Compound & System & Method & Remark & Back bonds broken per computational cell \\
\hline
α-quartz SiO2(10-10) with 7.6 vicinal silanols per nm², after adsorbing 3.1 HF per nm² & in-plane supercell area: 1.31 nm2 & r2SCAN+rVV10 & - & 0 \\
fluorinated monoclinic HfO$_2$(001) surface bearing 7.6 bridging F/nm², after 1.9 O/nm² were each substituted by 2 F & in-plane supercell area: 1.05 nm2 & r2SCAN+rVV10 & a rebuilt layer, which a real surface needn't reach; the starting surface has a lower form & 4 \\
diamond(100)-(2×1), with one H on each dimer atom, after adsorbing 4.0 HCl per nm² & 1.01 nm² cell & r2SCAN+rVV10 & a rebuilt layer, which a real surface needn't reach & 1 \\
fluorinated monoclinic ZrO$_2$(001) surface bearing 7.5 bridging F/nm², after 1.9 O/nm² were each substituted by 2 F & in-plane supercell area: 1.07 nm2 & r2SCAN+rVV10 & a rebuilt layer, which a real surface needn't reach & 2 \\
β-Si3N4(0001) with 6.0 OH and 6.0 NH per nm², after replacing 2.0 OH per nm² by Br & 1.50 nm² cell & r2SCAN+rVV10 & the starting surface has a lower form & 0 \\
H-covered cubic TaN(100) at a coverage of 20.8 H atoms/nm², starting from the clean surface & in-plane supercell area: 0.77 nm2 & r2SCAN+rVV10 & a rebuilt layer, which a real surface needn't reach; r2SCAN+rVV10's magnetism here may be an artefact; the slab may be too thin; the starting surface has a lower form & 8 \\
ZrN(100), bare before modification, with each of 7.2 N per nm² replaced by 3 F & in-plane supercell area: 0.84 nm2 & r2SCAN+rVV10 & a rebuilt layer, which a real surface needn't reach & 3 \\
I/Rh(100) with 13.9 I atoms nm⁻² adsorbed on the originally clean surface & in-plane supercell area: 1.15 nm2 & r2SCAN+rVV10 & a rebuilt layer, which a real surface needn't reach; its electronic state is in doubt; r2SCAN+rVV10's magnetism here may be an artefact & 16 \\
N/Ru(10-10) with 6.5 N atoms nm⁻² adsorbed on the originally clean surface & in-plane supercell area: 0.92 nm2 & r2SCAN+rVV10 & r2SCAN+rVV10's magnetism here may be an artefact & 0 \\
H/4H-SiC(11-20) at 11.2 H per nm², starting from the bare surface & in-plane supercell area: 1.07 nm2 & r2SCAN+rVV10 & - & 0 \\
initially pristine α-MoO$_3$(010) after substitution of 2 Cl for each of 3.1 O atoms per nm² & in-plane supercell area: 1.29 nm2 & r2SCAN+rVV10 & a rebuilt layer, which a real surface needn't reach; the slab may be too thin & 5 \\